Compound	Space group	System	Method	Result	lab value
Sr3Au2Ge4	C2/m	-	DFT (r2SCAN)	mean interband ε2 from 800 to 2500 nm 23	-
TaCoNi4	F-43m	-	DFT (r2SCAN)	interband ε2 (3 eV) 20; interband ε2 (5 eV) 9.5	-
MgFe2O4	Cmcm	-	r2SCAN+U shifted to the HSE06 gap	refractive index at 589 nm (along a) 2.37; refractive index at 589 nm (along b) 2.32; refractive index at 589 nm (along c) 2.31	MgFe2O4 (spinel, Fd-3m): refractive index 2.35 (at 589 nm)
PuCuIn5	P4/mmm	-	DFT (r2SCAN)	calculated band gap with spin-orbit coupling 0.00 eV	-
Tl2ZnSiSe4	I-42m, no. 121	-	hybrid DFT (HSE06)	calculated least direct gap 1.02 eV; calculated band gap with spin-orbit coupling 0.76 eV; calculated least direct gap with spin-orbit coupling 0.81 eV	-
V3W	Fm-3m, no. 225	-	DFT (r2SCAN)	unscreened plasma energy of free electrons 5.34 eV; lowest plasmon 10.86 eV; sunlight absorbed by an opaque piece 37 %; daylight through a 10 nm film 19 %; mean interband ε2 from 800 to 2500 nm 49	-
SrNi6Ge4	P-6m2, no. 187	-	DFT (r2SCAN)	absorption of a small sphere in water (400 to 700 nm) 19 μm²/μm³; absorption of a small sphere in water (700 to 1350 nm) 6.2 μm²/μm³	-
Ag2Cr3SbS8	R-3m	121Sb Mössbauer spectrum	DFT (r2SCAN)	isomer shift against InSb (Sb) 0.54 mm/s; quadrupole coupling (Sb) 0.28 mm/s; field gradient Vzz (Sb) -0.64 ×10²¹ V/m²; field gradient's asymmetry (Sb) 0.00	-
K2TlRhCl6	R-3, no. 148	-	r2SCAN+rVV10 shifted to the HSE06 gap	refractive index at long wavelengths 1.99; electronic permittivity 3.96; refractive index at 589 nm 2.12; birefringence at long wavelengths 0.049; birefringence at 589 nm 0.070; Abbe number 7.8	-
ScPt2Si	Cmcm	-	DFT (r2SCAN)	volume 15.9 Å³/atom	-
C18H14N2O4Zn	C2/c, no. 15	-	r2SCAN+rVV10	bulk over shear modulus 1.99; longitudinal sound speed 2.91 km/s; transverse sound speed 1.59 km/s; mean sound speed 1.78 km/s; Debye temperature 243 K; minimum lattice thermal conductivity 0.71 W/(m K)	-
LiTaO3	P213, no. 198	-	r2SCAN+SOC	valence spin splitting 11 meV; conduction spin splitting 28 meV	-